Computed values

r2SCAN ΔSCF on r2SCAN+rVV10 geometries run on clean Cu2O(111), surface Cu atom (bonded to H and O; 1.1 Å below the adsorbate-free surface's top heavy atom; one of 3 alike) beside reacted trisilylamine (split into H8NSi3 (on Cu and O) and H (on Cu)), surface coverage 0.81 nm⁻² (remark: its lab check passed, but had no case like this; another termination may be more stable; the surface is metastable, as it has a lower form; other products may be lower; less sure for a transition metal in a compound) finished: Cu 2p3/2 BE shift from the substrate signal = 0.63 eV, Cu 2p3/2 BE shift from the substrate line (initial-state part only) = 0.48 eV, final-state component of the Cu 2p3/2 CLS (referenced to the substrate line) = 0.15 eV